First-principles data

orthorhombic hafnium titanium nitride Hf₂TiN₃ (Immm), (0 0 1) face, 4.7 Å thick film
functional: MACE-MPA-0 (machine-learned potential)
surface formation energy: 2.73 J m⁻²

CrB-type SrSi, (0 0 1) face, 8.1 Å thick film
functional: DFT (PBEsol)
remark: doubtful: it includes the strain energy of another functional's geometry
surface formation energy: 0.85 J m⁻²

VO₂(R), (1 0 0) face, 11.5 Å thick film
functional: DFT (PBE)
surface formation energy: 0.45 J m⁻²

tetragonal ordered Si₂.₅Ge₁.₅C (I-4m2), (1 0 0) face, 7.2 Å thick film
functional: optB88-vdW
remark: doubtful: it includes the strain energy of another functional's geometry
surface formation energy: 1.17 J m⁻²

Be3Zn3S4Se2 (Cm), (010) surface, 11.2 Å film
functional: SevenNet-0 (machine-learned potential)
surface formation energy: 0.38 J m⁻²

monoclinic molybdenum arsenide MoAs₂ (C2/m), (1 0 0) face, 15.8 Å thick film
functional: MACE-MPA-0 (machine-learned potential)
surface formation energy: 1.38 J m⁻²

zinc-blende HgS, (1 1 0) face, 6.3 Å thick film
functional: PET-OMat-S (machine-learned potential)
surface formation energy: 0.20 J m⁻²

tetragonal calcium palladium arsenide CaPd₂As₂ (I4/mmm), (1 0 0) face, 4.3 Å thick film
functional: PET-OMAD-S (machine-learned potential)
surface formation energy: 0.80 J m⁻²